{"compound": "Ba₃Sc₂O₆", "space_group": "I4/mmm", "method": "MACE-MPA-0 (machine-learned potential)", "volume [Å³/atom]": 17}
{"compound": "SrPd₂As₂", "space_group": "I4/mmm", "system": "(001) in-plane biaxial strain of +1%", "method": "r²SCAN", "volume [Å³/atom]": 20}
{"compound": "Ti2CoCu", "space_group": "P4/mmm", "system": "+2% biaxial strain in the (100) plane", "method": "SevenNet-0 (machine-learned potential)", "volume [Å³/atom]": 14}
{"compound": "SnSSe", "space_group": "C2/m", "method": "rev-vdW-DF2", "volume [Å³/atom]": 25}